Within DFT-r2SCAN, tetragonal Ta2NiIr intermetallic (I4/mmm, No. 139) is found to have an elastic tensor component C11 of 310 GPa, an elastic tensor component C12 of 254 GPa, an elastic tensor component C13 of 193 GPa, an elastic tensor component C33 of 427 GPa, an elastic tensor component C44 of 130 GPa and an elastic tensor component C66 of 120 GPa.
Within DFT-r2SCAN, tetragonal CuAg9 intermetallic (P4/mmm, No. 123) is found to have an elastic tensor component C11 of 154 GPa, an elastic tensor component C12 of 71.2 GPa, an elastic tensor component C13 of 97.1 GPa, an elastic tensor component C33 of 125 GPa, an elastic tensor component C44 of 46.2 GPa and an elastic tensor component C66 of 19.0 GPa.
tetragonal Tl2SeBr2Cl4 (I4/m, No. 87) was studied in r²SCAN+rVV10, where its elastic tensor component C16 equals -0.4 GPa.
orthorhombic chromium tantalate (Cmmm, No. 65) was studied in r²SCAN+U, where its elastic tensor component C11 equals 559 GPa, its elastic tensor component C12 equals 28.6 GPa, its elastic tensor component C13 equals 149 GPa, its elastic tensor component C22 equals 413 GPa, its elastic tensor component C23 equals 160 GPa and its elastic tensor component C33 equals 534 GPa.
Within DFT-r2SCAN, triclinic TlH3As4O12 (P1, No. 1) is found to have an elastic tensor component C44 of 11.6 GPa, an elastic tensor component C55 of 12.1 GPa, an elastic tensor component C66 of 18.5 GPa, an elastic tensor component C14 of 0.9 GPa, an elastic tensor component C15 of -2.4 GPa and an elastic tensor component C16 of 1.2 GPa.
Within r²SCAN+U, monoclinic silver manganese fluoride Ag3MnF7 (Cm, No. 8) is found to have an elastic tensor component C44 of 14.5 GPa, an elastic tensor component C55 of 14.4 GPa, an elastic tensor component C66 of 13.0 GPa, an elastic tensor component C15 of 11.5 GPa, an elastic tensor component C25 of -1.0 GPa and an elastic tensor component C35 of 5.4 GPa.
Within DFT-r2SCAN, CuHPO3·2H2O (P212121) is found to have an elastic tensor component C11 of 72.9 GPa, an elastic tensor component C12 of 51.1 GPa, an elastic tensor component C13 of 41.0 GPa, an elastic tensor component C22 of 87.2 GPa, an elastic tensor component C23 of 38.2 GPa and an elastic tensor component C33 of 56.9 GPa.
nissonite (Cu2Mg2(PO4)2(OH)2·5H2O) was studied in r²SCAN+rVV10, where its elastic tensor component C11 equals 108 GPa, its elastic tensor component C12 equals 48.7 GPa, its elastic tensor component C13 equals 41.0 GPa, its elastic tensor component C22 equals 117 GPa, its elastic tensor component C23 equals 61.9 GPa and its elastic tensor component C33 equals 141 GPa.
monoclinic zirconium nitride Zr6N5 (C2/m, No. 12) was studied in DFT-r2SCAN, where its elastic tensor component C44 equals 128 GPa, its elastic tensor component C55 equals 145 GPa, its elastic tensor component C66 equals 121 GPa, its elastic tensor component C15 equals -16.3 GPa, its elastic tensor component C25 equals 16.5 GPa and its elastic tensor component C35 equals 3.1 GPa.
Within r²SCAN+rVV10, C7H6S5 (P-1) is found to have an elastic tensor component C45 of -1.1 GPa, an elastic tensor component C46 of 1.2 GPa and an elastic tensor component C56 of -0.1 GPa.
Within DFT-r2SCAN, cubic manganese cobalt ruthenium germanide MnCoRuGe (F-43m, No. 216) is found to have an elastic tensor component C11 of 275 GPa, an elastic tensor component C12 of 157 GPa and an elastic tensor component C44 of 124 GPa.
Within DFT-r2SCAN, monoclinic Rh6CuZn intermetallic (C2/m, No. 12) is found to have an elastic tensor component C44 of 138 GPa, an elastic tensor component C55 of 96.8 GPa, an elastic tensor component C66 of 139 GPa, an elastic tensor component C15 of -29.2 GPa, an elastic tensor component C25 of -4.0 GPa and an elastic tensor component C35 of 33.6 GPa.
Within r²SCAN+rVV10, GeTeSe (C2/m) (remark: elastically unstable) is found to have an elastic tensor component C11 of 49.7 GPa, an elastic tensor component C12 of 23.9 GPa, an elastic tensor component C13 of 8.6 GPa, an elastic tensor component C22 of 41.8 GPa, an elastic tensor component C23 of 7.2 GPa and an elastic tensor component C33 of 44.9 GPa.
Ca2Ir2ZnSn3 (Cm) was studied in DFT-r2SCAN, where its elastic tensor component C44 equals 68.9 GPa, its elastic tensor component C55 equals 39.8 GPa, its elastic tensor component C66 equals 31.8 GPa, its elastic tensor component C15 equals -1.5 GPa, its elastic tensor component C25 equals -1.6 GPa and its elastic tensor component C35 equals -5.3 GPa.
Na17Al5O16 (Cm) was studied in DFT-r2SCAN, where its elastic tensor component C11 equals 116 GPa, its elastic tensor component C12 equals 34.7 GPa, its elastic tensor component C13 equals 38.2 GPa, its elastic tensor component C22 equals 132 GPa, its elastic tensor component C23 equals 43.6 GPa and its elastic tensor component C33 equals 118 GPa.
monoclinic manganese molybdenum telluride MnMo6Te6 (C2/m, No. 12) was studied in r²SCAN+rVV10, where its elastic tensor component C11 equals 81.7 GPa, its elastic tensor component C12 equals 26.6 GPa, its elastic tensor component C13 equals 15.0 GPa, its elastic tensor component C22 equals 212 GPa, its elastic tensor component C23 equals 10.7 GPa and its elastic tensor component C33 equals 35.0 GPa.